Calculated properties

r2SCAN+rVV10 predicts that the reaction SiMe3(NMe2) → SiMe3* + NMe2* (dissociative adsorption) on clean (111) surface of Cu (0.88 nm² cell) has a Si-N distance at the transition state (a bond that the reaction breaks) of 2.42 Å and a lower bound on the transition state's imaginary frequency of 149 cm-1. r2SCAN+rVV10 gives the reaction SiH3(NSi2H6) → SiH3* + NSi2H6* on bare tungsten(110) (1.13 nm² cell) a Si-N distance at the transition state (a bond that the reaction breaks) of 2.63 Å and a lower bound on the transition state's imaginary frequency of 157 cm-1. r2SCAN+rVV10 predicts that the reaction SiH3(NiPr2) → SiH3* + NiPr2* (dissociative adsorption) on clean (0001) surface of Ru (1.01 nm² cell) (remark: other bonds change too) has a Si-N distance at the transition state (a bond that the reaction breaks) of 2.69 Å and a lower bound on the transition state's imaginary frequency of 221 cm-1. r2SCAN+rVV10 predicts that the reaction Si-H* + SiMe3(NMe2) → Si-NMe2* + SiHMe3 (SiMe3(NMe2) = (dimethylamino)trimethylsilane) on Si(110), with one H on each top Si atom (1.25 nm² cell) has a Si-N distance at the transition state (a bond that the reaction forms) of 1.91 Å, a Si-H distance at the transition state (a bond that the reaction forms) of 1.67 Å, a Si-H distance at the transition state (a bond that the reaction breaks) of 1.99 Å and a lower bound on the transition state's imaginary frequency of 185 cm-1.